Simulation summary

DFT-r2SCAN gives TiWCo6 in P-6m2 (remark: without LO-TO splitting) a top optical phonon of 319 cm-1.